Calculated properties

Formula & Symmetry & Case & Method & Remark & Result \\
\hline
adsorbate-free Mo(110) & - & loss peak (mostly the antisymmetric C-H stretch of CH3 bonded to Si) in the infrared difference spectrum (after less before, reacting groups only, field normal to the surface, 20 cm-1 line width) of the step F* + SiMe3* → SiMe3F (earlier: SiMe3F dissociates at its bond to F), computational cell 1.1 nm² in area & r2SCAN+rVV10 & not checked against measurements; the product may have lower forms & loss of infrared intensity per cell, expressed as that of a single line of equal height 3.7 km/mol \\
ZrSSe (S-Zr-Se from the bottom) on PtSe₂ bilayer in AbC CbA stacking & - & atomic planes listed from the bottom, A/B/C for anions, layers strained to share one in-plane unit cell & rev-vdW-DF2 & not checked against measurements; sensitive to the choice of valence shells & ΔE vs. AbC AcB stacking 58.16 meV per unit cell; interlayer distance between facing atomic planes 3.532 Å \\
amorphous In-Ga-Zn oxide (In:Ga:Zn = 1:4:1) & - & O atom (of a hydroxyl; neighbours Ga at 1.93 Å (which has 4 O), Ga at 1.98 Å (5 O); H at 1.003 Å; 1.0 Å from the defect) at interstitial H (charge +1; as a hydroxyl; nearest metals Ga at 2.3 Å, Ga at 2.4 Å, Ga at 2.7 Å, Ga at 3.0 Å and Ga at 3.0 Å) & HSE06 ΔSCF on r2SCAN geometries & a learned potential made the glass; without the cell's charged background, about 0.2 eV higher per unit of positive charge & ΔBE(O 1s) relative to the O mean in the defect-free film 1.28 eV \\
otherwise H-saturated Si(001)(2×1) containing rebonded SB steps & - & reaction BCl3(g) → BCl2* + Cl* (dissociative adsorption) at the two atoms of the upper terrace's last dimer (bare Si and bare Si), slab model with a 4.73 nm² lateral cell & r2SCAN+rVV10 & a bare dimer is flat rather than buckled in some state & new B-Si bond length in the product 2.00 Å; new Cl-Si bond length in the product 2.09 Å \\
o-hafnium(IV) oxide & Pca2₁ & pair made of fluorine at the oxygen position and an oxygen vacancy defect (FO–VO), charge 0, spin 1/2, on the O site with 3 Hf at a mean 2.10 Å and the O site with 4 Hf at a mean 2.18 Å, about C1 symmetry, nucleus: Hf with 6 O at 2.06 to 2.22 Å, 3.25 Å from the atom with the most spin & DD-PBE0 on HSE06 geometries & hardly checked against measurements for such a metal; the electron may be partly the host's own; the orbital term is left out, and may be large; the isotropic part lacks core polarization & isotropic hyperfine coupling constant of ¹⁷⁷Hf -3.56 MHz; axial part (A∥ − A_iso)/2 of the ¹⁷⁷Hf hyperfine tensor 5.71 MHz \\
low-cristobalite SiO₂(101) covered with OCH₃ at an areal density of 4.9 nm⁻² & - & surface C atom (bonded to 3 H, and to C of the adsorbate; 2.0 Å above the adsorbate-free surface's top heavy atom) beside reacted InMe3 (split into C2H6In (on O) and C2H6 (with CH3 from the slab, with no bond to the surface)), surface concentration Γ = 0.61 nm⁻² & r2SCAN on r2SCAN+rVV10 geometries & other products may be lower & C Bader charge (ground state) 0.00 e; C Bader charge (core-hole state, incl. hole charge) -1.10 e \\
Ti diffusion along the Σ3 (112)[1-10] symmetric tilt grain boundary in fcc Rh & - & - & RPBE & the same calculation in r2SCAN missed its lab check & activation energy for diffusion along [11̄0] (including any defect formation energy) 2.41 eV; activation energy for diffusion along [111̄] (including any defect formation energy) 2.45 eV; activation energy in the easiest direction minus the bulk value -1.05 eV; E_a,gb(min) − E_a,bulk + ΔE_seg -1.14 eV \\
3C-SiC & F-43m & B on C's site next to B on C's site, 3C polytype, charge +1, spin 1/2, about Cs symmetry, nucleus: Si with 3 C at 1.88 to 1.89 Å and 1 B at 1.94 Å, 1.94 Å from the atom with the most spin, mean of 2 alike & HSE06 & probably depends on the cell's size; the isotropic part lacks core polarization & ²⁹Si A-tensor principal component of least magnitude 8.99 MHz; middle principal silicon-29 HFC value by magnitude 9.91 MHz; largest-magnitude principal value of the ²⁹Si hyperfine tensor 10.1 MHz \\
the gas-phase oxidative addition Ru(tmm)(CO)2 + Cl2 → Ru(tmm)Cl2(CO)2 & - & tmm: trimethylenemethane & PW6B95-D3(BJ)//ωB97X-D3(BJ) & the same calculation in ωB97M-V missed its lab check on transition metals' reaction enthalpies; a species has a lower, rearranged form & molar reaction enthalpy Δ_rH at T = 298 K -177.9 kJ mol⁻¹ \\
fluorinated α-Al2O3(0001), with 15.3 F per nm² & - & ligand transfer F* + SiCl4 → Cl* + SiFCl3, which hands Cl to a top Al atom (originally bonded to 3 O and 3 F; already with 2 Cl in place of as many F), 1.37 nm² cell & RPBE//r2SCAN+rVV10 & not checked against measurements; a surface atom is also pulled from its site & reaction energy to the adsorbed products, referenced to the separated reactants, excluding desorption 1.32 eV \\
rock salt lead monoselenide & Fm3̄m & arsenic at the lead position (AsPb), growth conditions chosen to minimise the dopant's formation energy, chemical potentials of 0 eV (As) and -1.1 eV (Pb) referenced to the elements & r2SCAN+rVV10 with HSE06 band edges + a hydrogenic model with r2SCAN's band mass & not checked against measurements & charge-state 0 formation energy (E_F at the VB maximum) 1.06 eV \\
amorphous In-Zn oxide (In:Zn = 5:1) & - & In atom (neighbours O at 2.13, 2.18, 2.18, 2.18, 2.19 and 2.29 Å; nearest metal In at 3.09 Å; 4.64 Å from the defect) at an O vacancy with one H 2.5 Å away (charge 0; as H on metal; the missing O was bonded to 3 In and 1 Zn; the metals nearest to the vacant site are In at 2.0 Å, In at 2.4 Å, In at 2.5 Å, In at 2.5 Å and Zn at 3.7 Å) & HSE06 on r2SCAN geometries & a learned potential made the glass; it may ionize in a larger cell; this form is never the stable one in HSE06 & s contribution to the local spin moment in the PAW sphere 0.002 electrons; on-site p spin magnetisation within the PAW radius 0.000 electrons; atomic d spin population ρ_d within the PAW radius 0.001 electrons \\
an O dangling bond (backed by one Al) near the interface of amorphous Al2O3 on monolayer MoS2 & - & 0.9 Å into the amorphous Al2O3 from interface 2, total charge 0, reaction: O-H → bare O + H on a nearby anion & HSE06+D3(BJ) + transition-state theory with a kT/h prefactor & one path at one site in one model; a route with other bond changes is lower; not checked against measurements & log10 of the zero-point-energy-corrected forward reaction frequency in Hz (s⁻¹) at 125 °C -31.9; log10 of the zero-point-energy-corrected forward reaction frequency in Hz (s⁻¹) at 400 °C -13.3 \\
diamond (carbon) & - & pair made of substitutional germanium and hydrogen at an interstitial site (Ge_{C}–Hᵢ), spin-polarized, total moment 1 μB at charge state 0 and 0 μB at charge state -1, not the lowest-energy structure but a metastable one at charge state 0 & HISS & the pair isn't bound at some charges; such barriers missed their lab check, and real ones can be far lower & classical electron capture barrier at charge 0 from the configuration coordinate diagram 1.76 eV \\
Cl loss from SiCl₃OH* to give SiCl₂OH* and Cl* on the Si-terminated (110) facet of Mo₃Si already carrying 11.8 O adatoms per nm² & - & slab area 1.35 × 10⁻¹⁴ cm² per cell & RPBE//rev-vdW-DF2 & the layer has a lower arrangement that the search missed; the surface itself rearranges; the clean surface's value is doubtful & coverage-induced shift of the transition-state energy from its clean-surface value, both relative to the gas phase 0.82 eV \\
aqueous cleavage of the Si-O bond of SiF-O at a corner of the prism Si6O9, on the edge between its two triangles, whose other corners bear H (a cluster model of SiO2) by water & - & extra explicit H2O: 3, medium: pure water, mechanism: associative & LC-ωPBE-D3(BJ)/SMD//B3LYP-D4 & this method missed its lab check; the change with temperature is unreliable & lg(k/s⁻¹) per bond from Eyring theory in pure H2O at 80 °C 2.7; lg(k/s⁻¹) per bond from Eyring theory in pure H2O at 160 °C 3.0 \\
moly disilicide & I4/mmm & free-standing (101) slab, 1.19 nm thick,, 12 atomic planes, both surfaces ending in Si 0.99 Å above the adjacent Mo plane as cut, ordered F overlayer adsorbed on the upper surface at 7.4 atoms nm⁻², current in the [010] direction at 300 K, from atomic-sphere projections & r²SCAN & - & G_layer/G_total (ballistic, layer 12 from the top, Si) 8.6 % \\
one adsorbed Na atom on an Ag(111) substrate & - & - & PBEsol & the same calculation in r2SCAN+rVV10 missed its lab check on barriers & lowest hopping diffusion barrier 0.013 eV \\
V_Ga near the SiO₂/Al₀.₂₅Ga₀.₇₅N interface on the polar faces of Al₀.₂₅Ga₀.₇₅N & - & Al₀.₂₅Ga₀.₇₅N side of interface 2, the N-face (0001̄) of Al₀.₂₅Ga₀.₇₅N facing SiO₂, 1.2 Å in, 4 N neighbours & HSE06 & one site in one model & net spin moment of the cell at charge +2 1 μB; shortest N-N distance across the vacancy in charge state +2 1.16 Å; largest atomic Hirshfeld spin population, on N, charge state +2 0.55 μB \\
the gas-phase ligand exchange TiH2F2 + SiH4 → TiH3F + SiH3F & - & - & transition-state theory with Eckart tunneling on ωB97M-V//ωB97X-D3(BJ) & not checked against measurements & log10 of the ratio of reaction rate to collision rate at 100 °C in the high-pressure limit -15.7; log10 of the ratio of reaction rate to collision rate at 200 °C in the high-pressure limit -13.1; log10 of the ratio of reaction rate to collision rate at 300 °C in the high-pressure limit -11.4; log10 of the ratio of reaction rate to collision rate at 400 °C in the high-pressure limit -10.2 \\
gaseous NbCl4(NHMe) & - & name: tetrachloro(methylamido)niobium & G0W0@ωB97X-D3(BJ)//ωB97X-D3(BJ) & not checked against measurements & electron binding energy of occupied level 13, numbered downward from the highest with degenerate levels taken together 14.1 eV; electron binding energy of occupied level 14, numbered downward from the highest with degenerate levels taken together 15.6 eV; electron binding energy of occupied level 15, numbered downward from the highest with degenerate levels taken together 15.7 eV; electron binding energy of occupied level 16, numbered downward from the highest with degenerate levels taken together 17.3 eV; electron binding energy of occupied level 17, numbered downward from the highest with degenerate levels taken together 22.5 eV; electron binding energy of occupied level 18, numbered downward from the highest with degenerate levels taken together 24.6 eV \\
amorphous phase of In-Ga-Zn-O with 3:2:1 cation stoichiometry & - & Ga atom (bonded to 4 O at 1.83 to 1.92 Å), undefected host, quenched structure no. 5 & r2SCAN with semicore states & such values missed their lab check; a learned potential made the glass & nuclear quadrupole coupling constant C_Q of ⁷¹Ga 18.2 MHz \\